First-principles data

formula & case & functional & shortest F-Ru distance (adsorbate F, surface Ru) [Å] \\
\hline
atomic F adsorbed on Ru(0001) precovered with 11.8 F per nm² & 1.02 nm² cell & rev-vdW-DF2 & 2.12 \\